Simulation summary

Calculations on tetragonal Ho1 O4 P1 (space group No. 141) with HSE06 (remark: the highest polar mode's) yield a TO(Γ) frequency of 1076 1/cm.